interstitial H near the interface of amorphous Al2O3 on SnO(001), 5.3 Å into the SnO layer from interface 2, coordination 1 O (q = +1) and 2 Sn (q = -1) by HISS (remark: one site in one model; shallow levels aren't counted) => stable charge across the gap of SnO 1 e